Crystal	Symmetry	Case	Theory	Remark	Result	experiment
crednerite (CuMnO₂)	-	-	GGA-PBEsol	not the ground state; doubtful	DOS near EF (about ±0.2 eV) 0.109 states/eV per atom; spin polarization near the Fermi level 38.86 %	-
rhombohedral VNbCB	R3m, rhombohedral	-	GGA-PBE	doubtful: the average over energy may be far from the value at the Fermi level itself, and can even change the other way	DOS near EF (about ±0.2 eV) 0.490 states/eV per atom	-
trigonal AuBiSe₂	P3m1, trigonal	-	DFT-LDA	-	DOS near EF (about ±0.2 eV) 0.261 states/eV per atom; mean Fermi speed 4.488 10⁵ m/s	-
GaSr2VO6	P4/mmm	on the lattice of ScSr2VO6	GGA-PBE	-	DOS near EF (about ±0.2 eV) 0.097 states/eV per atom	-
KLaHfNbO6	F-43m	-	GGA-PBE	-	DOS near EF (about ±0.2 eV) 0.270 states/eV per atom	-
Mn2PCl	P3m1	spins ferromagnetic	PW91	-	DOS near EF (about ±0.2 eV) 0.754 states/eV per atom; mean Fermi speed 1.763 10⁵ m/s; spin polarization near the Fermi level -48.51 %; highest spin magnetic moment among all atomic sites 3.818 μB	-
orthorhombic CoCdB₂	Amm2, orthorhombic	-	DFT-LDA	-	DOS near EF (about ±0.2 eV) 0.554 states/eV per atom; mean Fermi speed 2.987 10⁵ m/s	-
orthorhombic ReMoO₆	Pmm2, orthorhombic	-4.5% uniaxial deformation along [010], cell otherwise fixed	GGA-PBE	-	DOS near EF (about ±0.2 eV) 0.153 states/eV per atom	-
monoclinic NbW₂CN₂	Cm, monoclinic	-0.75% biaxial strain parallel to (001)	GGA-PBE	-	DOS near EF (about ±0.2 eV) 0.304 states/eV per atom	-
trigonal Pd₃AgCoIn	P3m1, trigonal	-	GGA-PBE	-	DOS near EF (about ±0.2 eV) 1.016 states/eV per atom; spin polarization near the Fermi level -62.03 %; highest spin magnetic moment among all atomic sites 2.123 μB	-
Heusler MnCo₂Si	Fm-3m, cubic	at 2.5 gigapascals	r²SCAN	-	DOS near EF (about ±0.2 eV) 0.272 states/eV per atom; mean Fermi speed 5.811 10⁵ m/s; spin polarization near the Fermi level 99.85 %; highest spin magnetic moment among all atomic sites 3.038 μB	MnCo2Si (Heusler, Fm-3m) at ambient pressure: ordered moment 3.57 μB (for Mn)
Li2AgBi	Fm-3m	-	GGA-PBEsol	-	DOS near EF (about ±0.2 eV) 0.298 states/eV per atom; mean Fermi speed 7.658 10⁵ m/s	-
orthorhombic GdYGe₂	Amm2, orthorhombic	-	GGA-PBEsol	-	DOS near EF (about ±0.2 eV) 0.571 states/eV per atom; mean Fermi speed 4.006 10⁵ m/s; spin polarization near the Fermi level -12.57 %; highest spin magnetic moment among all atomic sites 6.999 μB	-
rhombohedral InPd₂BiSb₂	R3m, rhombohedral	-	GGA-PBE	doubtful	DOS near EF (about ±0.2 eV) 0.484 states/eV per atom	-
hexagonal ScGa₂P₂As	P-6m2, hexagonal	-	PBE+D3(BJ)	-	DOS near EF (about ±0.2 eV) 0.135 states/eV per atom	-
hexagonal Mn₆InSb	P-6m2, hexagonal	ferromagnetic (0001) sheets with alternating magnetization	DFT-LDA	-	DOS near EF (about ±0.2 eV) 0.813 states/eV per atom; spin polarization near the Fermi level -18.14 %; highest spin magnetic moment among all atomic sites 1.901 μB	-